Simulation summary

| Compound | System | Theory | Remark | Log10 of the reaction probability per collision from the gas (300 °C, if the layer doesn't block it) |
|---|---|---|---|---|
| bond-breaking step CH3CH2OH* → CH3CH2O* + hydrogen adatom on ruthenium (0001) with a preadsorbed CH2CHCHCH2 density of 2.0 nm⁻² | surface cell area 1.02 nm² | harmonic transition-state theory on RPBE//rev-vdW-DF2 | any barrier to entering the layer is left out | -10.1 |
| H2O2* → OOH* + H* on Mo(110) precovered with 8.9 Cl/nm² | surface cell area 1.12 nm² | harmonic transition-state theory on rev-vdW-DF2 | this method missed its lab check on clean surfaces' barriers; only an estimate, as no saddle converged; may be too fast, as any rise to the separated fragments isn't counted; a reactant or product has no intact minimum | -8.1 |